a-Si3N4 with 4.3 NH2/nm² and 4.3 NH/nm², reaction [C5H7O2]* + Hf(MeCp)2Me2 → Me* + [C5H7O2]Hf(MeCp)2Me (Hf(MeCp)2Me2 = dimethylbis(methylcyclopentadienyl)hafnium) at a full inhibitor layer of acetylacetone (enol) (bound by Hacac + NH2* → C5H7O2* + NH3; 3.4 per nm²), less one molecule per cell,, supercell area 1.16 nm², p_gas = 10 Pa; transition-state theory on optB88-vdW//r2SCAN+rVV10 (remark: not checked against measurements; from a constrained structure, not a true saddle; its edge-sharing tetrahedra may be unusually reactive; one patch of a glass that a learned potential made; the final products' energy is unknown; the slab has a lower form; with estimated vibrations); log10 of the net rate per site in s⁻¹, ignoring competing reactions (150 °C) -39.0; log10 of the net rate per site in s⁻¹, ignoring competing reactions (250 °C) -32.2; log10 of the net rate per site in s⁻¹, ignoring competing reactions (350 °C) -27.5
Si27C18O45H54 supercell representing low-k OSG (SiCOH) with 2 terminal methyls per 3 Si, reaction Si-CH3 + CH3OH → Si-OCH3 + CH4 of one molecule with one Si-CH3 bond, single typical site: bond length 1.83 Å, Si under attack with 3 O and 1 C neighbors, departing C with 3 H and 1 Si neighbors and angles to the bond of 109°, 111° and 112°; PBE0-D3(BJ) on r2SCAN+rVV10 geometries (remark: not checked against measurements; the glass is a bond-switching model); energy of the molecule beside the bond before it reacts (relative to the free gas and the empty glass) -0.39 eV